Simulation summary

With HISS, we obtain for the (11-20) surface of Ir2InO6 (P-31m) (5.1 Å film) a largest local magnetic moment (spin contribution) of 0.680 Bohr magnetons.
With HSE06, we obtain for a neutral H interstitial in Mo2V2Se7Te (Cm) (24-atom cell) a net magnetic moment of the simulation cell (spin only) of 3 Bohr magnetons and a largest local magnetic moment (spin contribution) of 1.288 Bohr magnetons.
With SCAN, we obtain for a Hg_Na center (site 3 of 3) in InNa₃Cl₆ (R3) (substitution level 1/9) (remark: doubtful: it includes the strain energy of another functional's geometry) a substitution energy E_sub of 4.05 eV.
Calculations on the (11-20) face of rubidium hexafluoridobromate(V) (R-3m) (11.7-Å-thick slab) with TASK yield a conduction band minimum below the vacuum level of 3.60 eV.
Calculations on Zn₃Ag₂Au₆ (100) (C2/m) (13.9-Å-thick slab) with PBEsol yield an electronic density of states near the Fermi level (within about 0.2 eV) of 0.335 states/eV per atom.
With r²SCAN+D4, we obtain for an In_Hg center in Hg₂CdS₃ (Cmc2₁) (substitution level 1/12) a theoretical max. energy gap near E_F of 0.444 eV and a theoretical HOMO-LUMO energy gap ΔE_HL of 0.000 eV.
With PBEsol, we obtain for a neutral Ti-on-S antisite (4-fold site) in a sheet of TiS3 (32-atom cell, Ti-rich) a formation enthalpy of 0.77 eV.
Calculations on Ni₂ZrMg (Fm-3m) with HSE06 yield an electronic density of states near the Fermi level (within about 0.2 eV) of 0.523 states/eV per atom and an avg. Fermi velocity v_F of 6.056 10⁵ m/s.
With LDA, we obtain for a Hᵢ⁰ center in RhRuTi₂ (Fm-3m) (32-atom supercell, referenced to the pure elements) (remark: doubtful: it includes the strain energy of another functional's geometry) a formation enthalpy of -0.22 eV.
With PET-MAD-S 1.6 (machine-learned potential), we obtain for AlPdMg₂ (P6₃/mmc) an arithmetic mean of the Voigt and Reuss shear moduli of 44.61 GPa, an aggregate Young's modulus Y (VRH) of 113.0 GPa, a C11 of 147.2 GPa, a C12 of 72.69 GPa, a C13 of 38.19 GPa and a C33 of 140.0 GPa.
Calculations on a Ti_Hf⁰ center (site 2 of 4) in a sheet of TiHf₄SSe₉ (simulation box of 30 atoms) with HISS yield a conduction band minimum below the vacuum level of 5.02 eV.
Calculations on a Cd_Pt center in L12 Cu₃Pt (substitution level 1/8) with BEEF-vdW (remark: doubtful) yield an electronic density of states near the Fermi level (within about 0.4 eV) of 0.321 states/eV per atom.